DFT results

freestanding (0001)-oriented film of wurtzite ZnO (P63mc, 10 cation layers thick), 2×2 in-plane cell, positive termination decorated with F⁻ and negative termination with H⁺, 2 of each per 36 Å² by r2SCAN+rVV10 (remark: not checked against measurements) -> effective coordination number in cation layer 7 (counted from the polarization's positive face) 4.0, effective coordination number in cation layer 8 (counted from the polarization's positive face) 4.0, effective coordination number in cation layer 9 (counted from the polarization's positive face) 4.0, effective coordination number in cation layer 10 (counted from the polarization's positive face) 3.8